First-principles data

| crystal | symmetry | case | functional | remark | log10 of the chlorine solubility (atoms per host atom) at 100 °C | log10 of the chlorine solubility (atoms per host atom) at 400 °C | log10 of the chlorine solubility (atoms per host atom) at 800 °C |
|---|---|---|---|---|---|---|---|
| cubic nickel monoaluminide (NiAl) | Pm-3m | chlorine interstitial (Cl_i), HCl/H2 atmosphere at 1 bar per gas, in the absence of compound formation | r2SCAN+rVV10 on rescaled r2SCAN geometries | not checked against measurements; the small cell strains the interstitial, raising its energy | -93.9 | -54.1 | -35.6 |
| cubic tantalum (Ta) | Im-3m | chlorine interstitial (Cl_i), P_Cl2 = 1 bar, solid solution only, compounds not considered | RPBE on rescaled r2SCAN geometries | not checked against measurements | -33.7 | -20.7 | -14.6 |